Calculated properties

Formula  System  Functional  Remark  Log10 of the reaction probability per collision from the gas (300 °C, if the layer doesn't block it)
the reaction IrCp(CO)2* → IrCp(CO)* + CO* on Ir(111) precovered with 5.6 CO per nm²  1.61 nm² cell  harmonic transition-state theory on rev-vdW-DF2  this method missed its lab check on clean surfaces' barriers; may be too fast, as any rise to the separated fragments isn't counted  0.0
CH3CH2OH(ads) → CH3CHOH(ads) + H(ads) on Mo(110) at an I precoverage of 5.3 nm⁻²  slab area 1.12 × 10⁻¹⁴ cm² per cell  harmonic transition-state theory on r2SCAN+rVV10//rev-vdW-DF2  the same calculation in rev-vdW-DF2 missed its lab check on clean surfaces' barriers; the barrier may be too high, as the path starts above the reactants' lowest state  -4.5
(CH3)2NNH2* → CH3N(CH2)NH2* + H* on Ru(0001) precovered with 1.3 hfac nm⁻²  1.59 nm² cell, hfac: hexafluoroacetylacetonate  harmonic transition-state theory on RPBE//rev-vdW-DF2  any barrier to entering the layer is left out; may be too fast, as any rise to the separated fragments isn't counted  -3.2